Simulation summary

r2SCAN+rVV10 run on a free-standing (101) film of 8 cation layers cut from polar orthorhombic (Pca21) HfO2, polar axis c, with 2 H2O taken up on each face and 1 × (H⁺ taken off on the positive face and H⁺ added on the negative face) per 36 Å² cell (remark: not checked against measurements) finished: mean bond length in cation plane 1 from the P+ surface = 2.081 Å, mean bond length in cation plane 2 from the P+ surface = 2.132 Å, mean bond length in cation plane 3 from the P+ surface = 2.128 Å, mean bond length in cation plane 4 from the P+ surface = 2.130 Å, mean bond length in cation plane 5 from the P+ surface = 2.131 Å, mean bond length in cation plane 6 from the P+ surface = 2.131 Å
r2SCAN+rVV10 run on freestanding (100)-oriented antipolar Pbca Hf0.5Zr0.5O2 thin film with a thickness of 6 cation layers, indexing basis (a, b, c) = (10.0, 5.2, 5.1) Å, interleaved Hf and Zr planes, ε∥ = -1.5% (biaxial), both faces bare (remark: not checked against measurements) finished: average bond distance in metal layer 1 counting from the face with the higher vacuum energy = 2.066 Å, average bond distance in metal layer 2 counting from the face with the higher vacuum energy = 2.098 Å, average bond distance in metal layer 3 counting from the face with the higher vacuum energy = 2.131 Å, average bond distance in metal layer 4 counting from the face with the higher vacuum energy = 2.133 Å, average bond distance in metal layer 5 counting from the face with the higher vacuum energy = 2.126 Å, average bond distance in metal layer 6 counting from the face with the higher vacuum energy = 2.081 Å
r2SCAN+rVV10 run on substrate-free ZrO2 film with a thickness of 6 cation layers, cut parallel to the (001) plane of the polar Pca21 crystal, polar direction [001], HCl taken up on top and bottom (2 each per 27 Å² cell), faces identified by the polarization of the freshly cut slab (remark: not checked against measurements; the film left that phase as it relaxed, and what it became depends on the search) finished: mean bond length in cation plane 1 from the P+ surface = 2.230 Å, mean bond length in cation plane 2 from the P+ surface = 2.149 Å, mean bond length in cation plane 3 from the P+ surface = 2.149 Å, mean bond length in cation plane 4 from the P+ surface = 2.149 Å, mean bond length in cation plane 5 from the P+ surface = 2.149 Å, mean bond length in cation plane 6 from the P+ surface = 2.230 Å